Ta2VC2 (R-3m) | DFT-r2SCAN | average interband ε₂ between 800 and 2500 nm: 32
Hf2WAl (P4/mmm) | DFT-r2SCAN | absorptive part of the interband relative permittivity at 0.5 eV: 25 | absorptive part of the interband relative permittivity at 0.75 eV: 23 | absorptive part of the interband relative permittivity at 1 eV: 19 | absorptive part of the interband relative permittivity at 1.25 eV: 17 | absorptive part of the interband relative permittivity at 1.5 eV: 17 | absorptive part of the interband relative permittivity at 2 eV: 19
TiV2Ni (P4mm) | DFT-r2SCAN | 3d orbital population per Ti atom (occupied states): 3.0 | Ti 3d-band center vs. EF (occupied states): -1.73 eV | 3d orbital population per V atom (occupied states): 4.0 | V 3d-band center vs. EF (occupied states): -1.63 eV | 3d orbital population per Ni atom (occupied states): 8.8 | Ni 3d-band center vs. EF (occupied states): -2.47 eV
Y6RuSn2 (P-62m) | DFT-r2SCAN | d ln μ/d ln V of the magnetic moment μ: 0.67 | incompressibility K: 65.5 GPa
Ca3Au2Zn9 (Immm) | DFT-r2SCAN | absorptive part of the interband relative permittivity at 3 eV: 8.6 | absorptive part of the interband relative permittivity at 5 eV: 4.6
TiNb2 (C2/m) | DFT-r2SCAN | Drude plasma frequency: 4.81 eV | RMS Fermi velocity: 3.59 ×10⁵ m/s | ρλ: 8.28 ×10⁻¹⁶ Ω m² | minimum plasma energy ħω_p: 3.69 eV | largest principal value of ωp: 5.60 eV | resistivity scaling figure of merit ρλ for the best axis: 5.99 ×10⁻¹⁶ Ω m²
AgAu2Zn (Cmmm) | DFT-r2SCAN | shortest Ag–Au distance: 2.84 Å | shortest Au–Zn distance: 2.84 Å
BSe (R3m) | r2SCAN+rVV10 | me* in the ab plane: 0.31 mₑ | me* along c: 0.66 mₑ
BaSrAgGe3 (Fmmm) | DFT-r2SCAN | Ba 5d PDOS at EF (states/eV/Ba atom): 0.14 | Sr 4d PDOS at EF (states/eV/Sr atom): 0.19 | Ag 4d PDOS at EF (states/eV/Ag atom): 0.012 | Ge 4s PDOS at EF (states/eV/Ge atom): 0.003 | Ge 4p PDOS at EF (states/eV/Ge atom): 0.13
Ca2CoIr3Ge4 (P-4m2) | DFT-r2SCAN | magnitude of CQ(Co): 41.9 MHz | frequency of the uppermost Co NQR line: 8.98 MHz
Cu2Zn3(SO4)2(OH)6·4H2O (P-1) | DFT-r2SCAN | B/G: 2.40 | vl: 4.58 km s⁻¹ | shear-wave speed cs: 2.37 km s⁻¹ | mean sound speed: 2.65 km s⁻¹ | θD: 377 K | lower limit of lattice thermal conductivity: 1.2 W/(m·K)
Co2Nb2O7 (C2/m) | r2SCAN+U | largest sphere-integrated spin magnetic moment: 2.59 μ_B